tungsten nitride (W2N) [I41/amd, #141], substitutional Bi on the W site (BiW) by PBEsol on r2SCAN geometries (remark: not checked against measurements; the host's order may not be its lowest) => heat of solution of bismuth (references: bulk Bi and bulk W) 3.87 eV
phosphorus interstitial in amorphous Ta40W35Si25, relaxation started from the biggest holes in the network, averaged over sites by PBEsol on r2SCAN geometries (remark: not checked against measurements; a learned potential made the glass; the glass settled further at some sites) => solution energy relative to bulk P -0.82 eV
TiSi2 [Cmcm], Sc on Si's site, the lowest of the inequivalent sites by RPBE on r2SCAN geometries (remark: not checked against measurements) => heat of solution of scandium (references: bulk Sc and bulk Si) 0.66 eV
molybdenum silicide (MoSi2) [I4/mmm, #139], substitutional La on the Mo site (LaMo), rich limits from the elemental reference phases or the onset of spontaneous vacancy formation, neglecting secondary compound phases by optB86b-vdW on r2SCAN geometries (remark: not checked against measurements; may not be converged with the cell's size) => heat of solution of bulk lanthanum at the Mo-rich limit 6.27 eV, heat of solution of bulk lanthanum at the Si-rich limit 4.89 eV
HfC [Fm-3m], Sn on C's site by PBEsol on r2SCAN geometries (remark: not checked against measurements) => Sn impurity formation energy, referenced to bulk Sn and diamond 6.52 eV
zirconium boride (ZrB2) [P6/mmm, #191], interstitial Mg (Mg_{i}) by PBEsol on r2SCAN geometries (remark: not checked against measurements; may not be converged with the cell's size; it pushes an atom of B off its site) => solution energy of Mg relative to bulk Mg 10.30 eV
RuSi [Pm-3m], interstitial Os by DFT-r2SCAN (remark: not checked against measurements; it pushes an atom of Ru off its site) => solution energy of Os relative to bulk Os 7.89 eV
indium interstitial in amorphous Ru50Zr50, relaxation started from the biggest holes in the network, averaged over sites by RPBE on r2SCAN geometries (remark: not checked against measurements; a learned potential made the glass) => solution energy relative to bulk In 0.16 eV
ruthenium oxide (RuO2) [P42/mnm, #136], He bound to the O vacancy, He coordinated by 3 Ru and 1 O, vacancy formation energy included, He referenced to He gas and removed O to elemental O by PBEsol on rescaled r2SCAN geometries (remark: not checked against measurements; run without spin, though r2SCAN would give the crystal moments) => solution energy without ZPE correction 4.87 eV
tantalum nitride (TaN) [P-62m, #189], interstitial Pd (Pd_{i}) by optB86b-vdW on r2SCAN geometries (remark: not checked against measurements; may not be converged with the cell's size; it pushes an atom of N off its site) => solution energy of Pd relative to bulk Pd 7.48 eV
niobium boride (NbB2) [P6/mmm, #191], substitutional In on the Nb site (InNb) by RPBE on r2SCAN geometries (remark: not checked against measurements) => heat of solution of indium (references: bulk In and bulk Nb) 5.48 eV
Y2O3 in the amorphous state, one H2 molecule, at the minimum-energy site of one simulation cell, centre 2.44 Å from the closest atom of the guest-free glass, closest contact H···O = 2.10 Å by r2SCAN on r2SCAN+rVV10 geometries (remark: not checked against measurements; a learned potential made the glass; for the intact gas, which may also react with the glass) => solution energy (relative to the free gas, negative if bound) 0.06 eV
interstitial Co in a bond-switching model of normal-density amorphous SiO2, charge state 0, averaged over the lowest-energy site in each cell by r2SCAN+rVV10 on r2SCAN geometries (remark: not checked against measurements; the glass is a bond-switching model) => solution energy relative to bulk Co 3.35 eV, incorporation energy relative to an isolated Co atom -1.54 eV
Ru-Ti compound RuTi [Pm-3m, #221], substitutional Cd on the Ti site (CdTi), rich limits from the elemental reference phases or the onset of spontaneous vacancy formation, neglecting secondary compound phases by DFT-r2SCAN (remark: not checked against measurements; may not be converged with the cell's size) => heat of solution of bulk cadmium at the Ru-rich limit 0.41 eV, heat of solution of bulk cadmium at the Ti-rich limit 2.11 eV
Ru2Al3 [I4/mmm], V on Al's site, the lowest of the inequivalent sites by PBEsol on r2SCAN geometries (remark: not checked against measurements) => heat of solution of vanadium (references: bulk V and bulk Al) 0.48 eV
Ti [P63/mmc, #194], interstitial Rh (Rh_{i}) by RPBE on r2SCAN geometries (remark: not checked against measurements) => solution energy of Rh relative to bulk Rh 0.66 eV